Within optB88-vdW//r2SCAN+rVV10, the reaction Ru(PhEt)(Et-chd) → Ru(PhEt)* + Et-chd* (Ru(PhEt)(Et-chd) = (1-ethyl-1,4-cyclohexadiene)(ethylbenzene)ruthenium) at a full inhibitor layer of butylphosphonic acid (bound by BuPO3H2 → PC4H10O3* + ½ H2; 5.7 per nm²) on clean Ru(0001) (1.57 nm² cell) (remark: not checked against measurements; a surface atom is drawn up, over an unknown barrier; from a constrained structure, not a true saddle; its electronic state is in doubt; the reference layer relaxed to a lower form) is found to have a transition-state energy referenced to the reactants at infinite separation of 6.20 eV and a change in transition-state energy due to the inhibitor (inhibited − uninhibited, most favorable site on each) of 8.02 eV.

the gas-phase dissociative electron attachment e⁻ + SiH3(CH2SiMe3) → SiH2(CH2SiMe3)⁻ + H was studied in r2SCAN-D4//ωB97X-D3(BJ) (remark: not checked against measurements), where its thermodynamic energy threshold E_thr at 0 K equals 2.55 eV.